DFT results

a-(Al2O3)0.695(SiO2)0.305 / r2SCAN with HSE06's shift (remark: a learned potential made the glass) / theoretical Tauc bandgap E_g: 5.82 eV / n(633 nm): 1.641